The (100) facet of tetragonal FeCoNi3 in I4mm (7.4 Å film) was studied in DFT (PBEsol), where its work function equals 4.47 eV.
The point defect In_{Al}^{0} in orthorhombic Y5InAl2 in Fmmm (32-atom cell) was studied in OFR2, where its DOS within ~0.4 eV of EF equals 1.028 states/eV per atom.
Within vdW-DF3-opt1, monoclinic TaPtSe3Te in Cm is found to have a DOS within ~0.4 eV of EF of 0.481 states/eV per atom.
The (001) facet of orthorhombic Cd2SSe in Pmmn (7.8 Å film) was studied in PET-OMAD-S (machine-learned potential), where its γ_surf equals 0.53 J m-2.
The point defect v_{Te}^{0} in trigonal Hf3S4Te2 in P-3m1 (36-atom cell, from the pure elements) was studied in rVV10, where its ΔEf equals 2.70 eV.
The (100) surface of YTaN2O in Pnma (11.4 Å film) was studied in HISS+SOC, where its VBM depth below vacuum equals 6.51 eV.
A (110) slab of TiRu2Si (about 15 Å thick) was studied in DFT (r2SCAN), where its DOS within ~0.2 eV of EF equals 0.273 states/eV per atom.
Within HSE03, the (100) facet of monoclinic CaFeO2Cl in C2/m (9.4 Å film) (remark: not the ground state) is found to have a net magnetization of 0.80 μB per atom.
Within HISS, the (100) facet of orthorhombic SrAg4Ge2 in Cmmm (11.0 Å film) is found to have a calculated VBM–CBM gap of 0.00 eV.
The point defect Ca_{Na} in orthorhombic RbNa2AuO2 in Pnnm (1 in 16) was studied in DFT (PBEsol) (remark: doubtful), where its M_tot per cell equals 0.249 Bohr magnetons and its maximum local spin moment equals 0.006 Bohr magnetons.
monoclinic NaLiPb2S3 in Cm was studied in GAM (remark: doubtful), where its hole effective mass mh* harmonically averaged over directions equals 1.570 mₑ.
Within r2SCAN+SOC, the (101) facet of tetragonal Au2SiTe4 in I-42m (5.2 Å film) is found to have a DOS within ~0.2 eV of EF of 0.755 states/eV per atom.
Within PBEsol+DMFT, the (110) facet of tetragonal Fe2AlSi in P4/mmm (11.8 Å film) is found to have a largest long-lived d-shell local moment in the paramagnetic state of 1.048 Bohr magnetons, a largest instantaneous d-shell magnetic moment of 1.923 Bohr magnetons and a quasiparticle mass enhancement of 1.944.
orthorhombic MgZn3Ga2 in Immm was studied in DFT (PBEsol), where its DOS within ~0.4 eV of EF equals 0.283 states/eV per atom.
A (100) film of VTaC2 (about 13 Å thick) was studied in hybrid DFT (HSE06), where its DOS within ~0.2 eV of EF equals 0.295 states/eV per atom.
Within DFT (r2SCAN), monoclinic LaBiO4 in C2/c (remark: doubtful) is found to have a hole effective mass mh* harmonically averaged over directions of 2.342 mₑ.
The (11-20) facet of trigonal MoCo3Si5 in P3m1 (3.8 Å film) was studied in DFT (r2SCAN), where its DOS within ~0.2 eV of EF equals 0.553 states/eV per atom.
The (100) facet of monoclinic Ge2Si in C2 (8.3 Å film, hydrogen-capped) was studied in SG4 (remark: doubtful: it includes the strain energy of another functional's geometry), where its E_surf with the bulk solid and H2 molecules as reference states equals 0.579 J m-2.
Within hybrid DFT (HSE06), the (010) facet of monoclinic Hf4NbC2N3 in Cm (9.0 Å film) is found to have a DOS within ~0.2 eV of EF of 0.251 states/eV per atom.
The (10-11) surface of 4H-Ag in P63/mmc (4.2 Å film) was studied in r2SCAN+D3(BJ) (remark: doubtful), where its work function equals 4.49 eV. When Ag (fcc, Fm-3m) is measured, the work function is 4.3 eV.
Within PET-OMat-S (machine-learned potential), the (100) facet of tetragonal MnCoNi2 in I4/mmm (5.2 Å film) is found to have a γ_surf of 2.31 J m-2.
Within HSE06@PBE, the (11-20) surface of Na4HgP2 in R-3m (9.9 Å film) is found to have an electron affinity (EA) of 2.49 eV.
Within DFT (LDA), the point defect Zn_{Cu} in monoclinic CuHgF5 in C2/m (1 in 4) (remark: doubtful: it includes the strain energy of another functional's geometry) is found to have a ΔE_sub of -1.90 eV.
Y2Cr3Al in R-3m was studied in DFT (PBEsol), where its heat of formation equals 0.19 eV/atom.